r2SCAN gives an O atom (bonded to 1 In, 1 Ga and 2 Zn; 3.20 Å from the defect) at an O vacancy (charge 0; the missing O was bonded to 2 In, 1 Ga and 1 Zn; nearest metals Ga at 1.4 Å, In at 2.0 Å, Zn at 2.5 Å, In at 2.7 Å and Zn at 3.2 Å) in amorphous InGaZnO4 (a-InGaZnO4) (remark: not checked against measurements; a learned potential made the glass; with the core hole its sign may differ) an initial-state O 1s binding-energy shift (relative to its element's mean in the defect-free film) of -0.20 eV and an initial-state O 1s binding-energy shift (relative to the same atom without the defect) of -0.23 eV.